First-principles data

Calculations on the etch step (*Ge)(*Si)SiCl2 + HCl(g) → (*Ge)SiCl3 + *SiH (HCl breaking the Si-Si back bond; once the site has reacted with 1 Cl2; Ge in place of one of the site's Si neighbours) on Cl/Si(100)-(2×1) with Cl-Si-Si-Cl dimers (1.18 nm² supercell) with r2SCAN+rVV10 (remark: includes the strain of a crowded layer) yield a dipole moment change Δμ_z per cell (z pointing out of the surface, after minus before the step, any volatile product removed) of 0.00 e Å.
With r2SCAN+rVV10, we obtain for the etch step (*Ge)2(*GeH)GeH + H2O(g) + NH3(g) → (*Ge)2(*GeH)Ge(OH) + H2(g) + NH3(g) (H2O replacing H, with NH3 as the proton's relay) on H/Ge(100)-(2×1) with H-Ge-Ge-H dimers (1.28 nm² supercell) an outward dipole moment of the cell at the TS relative to the unreacted surface of 0.55 e Å, a Hirshfeld partial charge on the reacting germanium in the transition state of 0.17 e, a Hirshfeld partial charge on the reacting oxygen in the transition state of -0.31 e, a Hirshfeld partial charge on the reacting nitrogen in the transition state of -0.11 e and a dipole moment change Δμ_z per cell (z pointing out of the surface, after minus before the step, any volatile product removed) of -0.02 e Å.
Calculations on the etch step (*O)SiF3 + CF4(g) → *OCF3 + SiF4(g) (CF4 breaking the last Si-O back bond; once the site has reacted with 1 HF) on α-quartz SiO2(0001) with a geminal silanol density of 9.7 nm⁻² (1.44 nm² supercell) with r2SCAN+rVV10 yield a dipole moment change Δμ_z per cell (z pointing out of the surface, after minus before the step, any volatile product removed) of 0.11 e Å.
Calculations on the etch step (*N)2SiF2 + HCl(g) → (*N)SiClF2 + *NH (HCl breaking the Si-N back bond; once the site has reacted with 1 HF) on a-Si3N4 (4.3 F nm⁻², 4.3 NH nm⁻²) (reacting Si: initial d(Si-F) = 1.58, 1.58 Å, d(Si-N) = 1.72, 1.74 Å, 1.72 Å bond broken, 1.16 nm² supercell) with r2SCAN+rVV10 (remark: its edge-sharing tetrahedra may be unusually reactive; one patch of a glass that a learned potential made; one site of one small amorphous model; the surface is metastable, as it has a lower form) yield a change in outward dipole moment per cell from the initial surface to the adsorbed products of 0.13 e Å.